Computed values

| Crystal | System | Functional | Result |
|---|---|---|---|
| transition state in the aqueous cleavage of the Sn-O bond of Sn(OH)3-OGa(OH)2(H2O) (a cluster model of an oxide of In, Ga, Zn or Sn, such as IGZO or ITO) by acid hydrolysis with H3O⁺ | 3 further explicit waters, etchant at 1 mol/L, hydrolysis; at this point: Sn-O breaks and H transfer | ωB97M-V/SMD//B3LYP-D4 | Sn-O Wiberg bond order (bond to the leaving group) 0.04; partial charge on the central Sn from IAO population analysis 1.99 e; IAO charge on the leaving O -0.86 e |
| transition state in the aqueous cleavage of the Sn-O bond of Sn(OH)3-OSn(OH)3 (a cluster model of SnO2) by OH⁻ | 1 further explicit water, etchant at 1 mol/L, hydrolysis; at this point: Sn-O breaks | ωB97M-V/SMD//B3LYP-D4 | Sn-O Wiberg bond order (bond to the leaving group) 0.04; partial charge on the central Sn from IAO population analysis 1.99 e; IAO charge on the leaving O -0.92 e |
| first TS of the aqueous Sn(OH)$_3$-OSn(OH)$_3$ + HCl reaction (Sn-O bond breaking, cluster model of SnO$_2$) | 3 further explicit waters, etchant at 1 mol/L, its parts already together, a path on which the metal first binds the new group; at this point: Sn-Cl forms and H transfer | ωB97M-V/SMD//B3LYP-D4 | Sn-O Wiberg bond order (bond to the leaving group) 0.37; partial charge on the central Sn from IAO population analysis 1.94 e; IAO charge on the leaving O -0.84 e; Wiberg bond order of the Sn–Cl bond being formed 0.14 |
| the first intermediate in the aqueous cleavage of the Sn-O bond of Sn(CH3)(OH)2-OSn(OH)2CH3 (a cluster model of a tin-oxo resist) by HF2⁻ with NH4⁺ | 3 further explicit waters, etchant at 1 mol/L, its parts already together, a path on which the metal first binds the new group; at this point: with the bond whole and a new group other than water on the metal | ωB97M-V/SMD//B3LYP-D4 | Sn-O Wiberg bond order (bond to the leaving group) 0.65; partial charge on the central Sn from IAO population analysis 1.87 e; IAO charge on the leaving O -1.00 e; Wiberg bond index of the newly formed Sn–F bond 0.42 |
| reaction intermediate for cleavage of the Sn–O bond in Sn(OH)$_3$-OSn(OH)$_3$ (SnO$_2$ cluster model) by HF in aqueous solution | 2 further explicit waters, etchant at 1 mol/L, a path on which the metal first binds the new group; at this point: with the bond whole and a new group other than water on the metal | ωB97M-V/SMD//B3LYP-D4 | Sn-O Wiberg bond order (bond to the leaving group) 0.44; partial charge on the central Sn from IAO population analysis 2.02 e; IAO charge on the leaving O -0.85 e; Wiberg bond index of the newly formed Sn–F bond 0.47 |
| second intermediate in the aqueous cleavage of the Sn-O bond of Sn(OH)3-OGa(OH)2(H2O) (a cluster model of an oxide of In, Ga, Zn or Sn, such as IGZO or ITO) by H3PO4 | 3 further explicit waters, etchant at 1 mol/L, a path on which the metal first binds the new group; at this point: with the bond whole and a new group other than water on the metal | ωB97M-V/SMD//B3LYP-D4 | Sn-O Wiberg bond order (bond to the leaving group) 0.38; partial charge on the central Sn from IAO population analysis 1.97 e; IAO charge on the leaving O -0.83 e |
| the first transition state in the aqueous cleavage of the Sn-O bond of Sn(CH3)(OH)2-OSn(OH)2CH3 (a cluster model of a tin-oxo resist) by HCl | 3 further explicit waters, etchant at 1 mol/L, its parts already together, a path on which the metal first binds the new group; at this point: Sn-Cl forms and H transfer | ωB97M-V/SMD//B3LYP-D4 | Sn-O Wiberg bond order (bond to the leaving group) 0.62; partial charge on the central Sn from IAO population analysis 1.83 e; IAO charge on the leaving O -0.98 e; Wiberg bond order of the Sn–Cl bond being formed 0.12 |
| fourth transition state in the aqueous cleavage of the Sn-O bond of Sn(CH3)(OH)2-OSn(OH)2CH3 (a cluster model of a tin-oxo resist) by HF2⁻ | 3 further explicit waters, etchant at 1 mol/L, a path on which the metal first binds the new group; at this point: Sn-O breaks | ωB97M-V/SMD//B3LYP-D4 | Sn-O Wiberg bond order (bond to the leaving group) 0.10; partial charge on the central Sn from IAO population analysis 1.88 e; IAO charge on the leaving O -0.91 e |
| first intermediate in the aqueous cleavage of the Sn-O bond of Sn(CH3)(OH)2-OSn(OH)2CH3 (a cluster model of a tin-oxo resist) by H3PO4 | 3 further explicit waters, etchant at 1 mol/L, a path on which the metal first binds the new group; at this point: with the bond whole and a new group other than water on the metal | ωB97M-V/SMD//B3LYP-D4 | Sn-O Wiberg bond order (bond to the leaving group) 0.63; partial charge on the central Sn from IAO population analysis 1.83 e; IAO charge on the leaving O -1.00 e |
| the first transition state in the aqueous cleavage of the Sn-O bond of Sn(OH)3-OSn(OH)3 (a cluster model of SnO2) by HF | 2 further explicit waters, etchant at 1 mol/L, a path on which the metal first binds the new group; at this point: Sn-F forms and H transfer | ωB97M-V/SMD//B3LYP-D4 | Sn-O Wiberg bond order (bond to the leaving group) 0.47; partial charge on the central Sn from IAO population analysis 1.99 e; IAO charge on the leaving O -0.84 e; Wiberg bond order of the Sn–F bond being formed 0.07 |
| second transition state in the aqueous cleavage of the Sn-O bond of Sn(OH)3-OZn(OH)(H2O)2 (a cluster model of an oxide of In, Ga, Zn or Sn, such as IGZO or ITO) by HF2⁻ | 3 further explicit waters, etchant at 1 mol/L, a path on which the metal first binds the new group; at this point: H transfer | ωB97M-V/SMD//B3LYP-D4 | Sn-O Wiberg bond order (bond to the leaving group) 0.27; partial charge on the central Sn from IAO population analysis 1.97 e; IAO charge on the leaving O -0.83 e |
| transition state in the aqueous cleavage of the Sn-O bond of Sn(OH)3-OZn(OH)(H2O)2 (a cluster model of an oxide of In, Ga, Zn or Sn, such as IGZO or ITO) by acid hydrolysis with H3O⁺ | 3 further explicit waters, etchant at 1 mol/L, hydrolysis; at this point: Sn-O breaks | ωB97M-V/SMD//B3LYP-D4 | Sn-O Wiberg bond order (bond to the leaving group) 0.07; partial charge on the central Sn from IAO population analysis 2.01 e; IAO charge on the leaving O -1.05 e |